Calculations on Hg8SeS3Te4 in C2 with r2SCAN yield a calculated VBM–CBM gap of 0.00 eV.